Calculated properties

r²SCAN gives a neutral vacant nickel site (Vac_Ni) in CaNi2Ge [No. 194] (nickel-rich environment) a formation enthalpy of 0.53 eV.
r²SCAN predicts that CaGe(BO3)2 [R-3] has a volume per atom of 10.0 Å^3/atom.
RPBE predicts that the (10-10) surface of LuOs3B2 [No. 191] (remark: on the LuOs side of (10−10), next to Lu and Os) has a DFT-RPBE N2 dissociation barrier relative to the adsorbed molecule of 1.02 eV, a DFT-RPBE energy of side-by-side N2 dissociation products of -1.83 eV and a N2 dissociation TS energy (RPBE) of -0.299 eV.
BEEF-vdW, on RPBE's structures gives the (10-10) surface of Ta4GaC3 [P63/mmc] an E_ads(H) from BEEF-vdW of -0.12 eV.
r²SCAN gives ScCoSn [No. 62] a theoretical density of 6.64 g/cc, a decomposition energy (negative if stable) of 23 meV atom⁻¹, a cohesive energy of 4.43 eV/atom and a total DOS at the Fermi energy of 0.32 per eV per atom.
r²SCAN gives the (10-1) surface of HfTa5C6 [No. 12] a surface energy per unit area of 1.77 J m⁻².
r²SCAN gives Sr3FeN3 [No. 176] a shear modulus G of 36 GPa and an elastic modulus of 91 GPa.
r²SCAN gives the (001) surface of NaPbBi2 [No. 35] a surface energy per unit area of 0.32 J m⁻².
the study of a defect (r2SCAN, against HSE06's band edges) gives Mo on Cu's site in Cu2ZnSiSe2S2 [C2] an E_form (mid-gap Fermi level, growth conditions favoring the defect) of 3.73 eV.
r²SCAN gives the (001) surface of Zr10In3Sb3 [No. 42] a surface energy per unit area of 1.60 J m⁻².
r2SCAN+rVV10 gives a neutral Cu vacancy in YCuTe2 [P3m1] (Cu-rich) a formation enthalpy of -0.15 eV.
r²SCAN predicts that NiIr7 [No. 225] has a formation energy from the elements of 0.01 eV/atom.
r2SCAN+U+rVV10 gives Sc7V9O24 [No. 1] a theoretical density of 4.38 g/cc and a decomposition energy (negative if stable) of 15 meV atom⁻¹.
r2SCANh gives AgCu15Ga16Te16S16 [No. 1] a volume per atom of 22.8 Å^3/atom.
G0W0@r2SCAN predicts that rhombohedral C60 polymer (C) has a G0W0 onset of fast impact ionisation for electrons of 4 eV, an onset energy of fast impact ionization for holes (G0W0) of 5.0 eV, a hot-electron lifetime 15 eV above the conduction band edge (G0W0) of 0.95 fs and a computed G0W0 quasiparticle gap used in the ionisation rate calculation of 1.72 eV. In the lab, C (phase not stated) shows a band gap of 5.47 eV (300 K).
r²SCAN predicts that Ta3Ni4 [No. 139] has a theoretical density of 13.49 g/cc, a decomposition energy (negative if stable) of 30 meV atom⁻¹, a cohesive energy of 6.34 eV/atom and a total DOS at the Fermi energy of 0.47 per eV per atom.